At the r²SCAN+rVV10 level, Mg2AsI (space group #166) shows a DOS effective mass md* of the conduction band of 0.60 mₑ, a conduction-band effective DOS at 300 K of 1.2e+19 per cm³, an energy separation between the two lowest conduction bands of 1.68 eV, a valence-band hole effective mass of 0.68 mₑ, an effective hole mass for density of states calculations of 2.1 mₑ and a valence band effective density of states Nv at 300 K of 7.6e+19 per cm³.
According to r2SCAN, RhP3O9 (space group P-1) has a calculated Eg (direct) of 2.47 eV.
According to r2SCAN, strontium tellurite (space group #5) has an elastic stiffness C11 of 63.3 GPa, an elastic stiffness C12 of 21.7 GPa, an elastic stiffness C13 of 23.9 GPa, an elastic stiffness C22 of 87.6 GPa, an elastic stiffness C23 of 26.8 GPa and an elastic stiffness C33 of 48.7 GPa.
At the r²SCAN + SOC level, HfSnO4 (space group #109) shows a valence-band spin splitting Δv of 0.00 meV and a spin splitting ΔCB of 0.00 meV.
At the r2SCAN level, Sr2Mg4GaSn3 (space group #115) shows an imaginary dielectric function ε2 (interband only) at 0.5 eV of 16, an imaginary dielectric function ε2 (interband only) at 0.75 eV of 9.4, an imaginary dielectric function ε2 (interband only) at 1 eV of 12, an imaginary dielectric function ε2 (interband only) at 1.25 eV of 11, an imaginary dielectric function ε2 (interband only) at 1.5 eV of 12 and an imaginary dielectric function ε2 (interband only) at 2 eV of 13.
At the r²SCAN+U level, manganese(II,III) oxide (space group #88) shows an average Mn Bader charge of 1.72 e and an average O Bader charge of -1.29 e.
At the r²SCAN+rVV10 level, zinc phosphorus trisulfide (space group #148) shows a S-site Vzz of 17.4 ×10²¹ V/m², an EFG asymmetry (S) of 0.09, a S quadrupolar coupling constant CQ (absolute value) of 29.2 MHz and a S NQR frequency ν_NQR (highest line) of 14.6 MHz.
At the r2SCAN level, Cs2KPa2O7 (space group #139) shows a θCW of 53 K.
At the r2SCAN level, EuAgSeF (space group #129) shows a Bader volume averaged over Ag sites of 19.1 Å3, a Bader volume averaged over Eu sites of 18.8 Å3, a Bader volume averaged over Se sites of 27.9 Å3 and a Bader volume averaged over F sites of 13.2 Å3.
According to r2SCAN, Ca2HgAsP (space group #36) has a P 3p orbital occupancy per atom of 4.7 and a band center ε_3p − E_VBM of occupied P states of -2.05 eV.
According to r2SCAN, Ca5Pd2Sb (space group #140) has an absorptive part ε2 of the interband dielectric function averaged from 800 to 2500 nm of 24.
According to r2SCAN, Ca2Rh2Ga3Sn (space group #8) has a width of the photon-energy range with hyperbolic dispersion of 0.00 eV and an absorptive part ε2 of the interband dielectric function averaged from 800 to 2500 nm of 28.
According to r²SCAN+U shifted to the HSE06 gap, Ca3Fe2(SeO3)6 (space group #167) has a n(E ⊥ c) at 589 nm of 2.00 and an index of refraction for c-polarized light (589 nm) of 1.87.
According to r²SCAN+rVV10, Ba3Mg2Cu2Sb4 (space group #164) has a mh (∥ ab) of 0.19 mₑ and an effective mass of holes in the c direction of 3.3 mₑ.
According to r2SCAN, K4(O2)F6 (space group P-1) has an energy offset between the first and second valence bands of 0.00 eV.
According to r2SCAN, CsAc(SO4)2 (space group #11) has an average volume per atom of 17 Å^3/atom.
According to r2SCAN, Ti3W2MoB4 (space group Amm2) has a Bader volume averaged over Ti sites of 9.2 Å3, a Bader volume averaged over W sites of 15.4 Å3, a Bader volume averaged over Mo sites of 14.0 Å3 and a Bader volume averaged over B sites of 10.1 Å3.
At the r2SCAN level, Zn11InGa (space group #12) shows a Bader volume averaged over Zn sites of 15.5 Å3, a Bader volume averaged over In sites of 23.1 Å3 and a Bader volume averaged over Ga sites of 17.9 Å3.
At the r2SCAN level, TiPtCuIn (space group F-43m) shows a Re(ε) at 633 nm of 4.3 and a dielectric loss factor ε″ at 633 nm wavelength of 16.
At the r²SCAN+rVV10 level, Hf3VS8 (space group #12) shows a Bader volume averaged over Hf sites of 11.9 Å3, a Bader volume averaged over V sites of 9.2 Å3 and a Bader volume averaged over S sites of 27.1 Å3.
According to HSE06, Ga3Te3I (space group Pnma) has a calculated electronic band gap of 2.0 eV.
According to r2SCAN, Na3IrH6 (space group Pnma) has a K0 of 32 GPa.
According to r2SCAN, Zr5AgIn3 (space group #193) has an average volume per atom of 22 Å^3/atom.
According to r2SCAN, Ti5Ga3Al (space group #193) has a 3d-projected local density of states at the Fermi level per eV per titanium atom of 0.89, a 4s-projected local density of states at the Fermi level per eV per gallium atom of 0.017, a 4p-projected local density of states at the Fermi level per eV per gallium atom of 0.19 and a 3p-projected local density of states at the Fermi level per eV per aluminum atom of 0.23.